{"compound": "reaction Ru(acac)2(CO)2* + O* → Ru(CH3C(O)CHC(CH2)O)(acac)(CO)2* + OH* on Ru(10-15)", "system": "acac: acetylacetonate", "method": "r2SCAN+rVV10//rev-vdW-DF2", "remark": "the same calculation in rev-vdW-DF2 missed its lab check; a lower path, on which other bonds change too, may exist", "E_act vs. separately adsorbed reactants [eV]": 1.41}
{"compound": "Langmuir–Hinshelwood step N(CH3)2* + HCOOH* → HN(CH3)2* + HCOO* on Mo(111)", "method": "r2SCAN+rVV10//rev-vdW-DF2", "remark": "the same calculation in rev-vdW-DF2 missed its lab check", "E_act vs. separately adsorbed reactants [eV]": 0.48}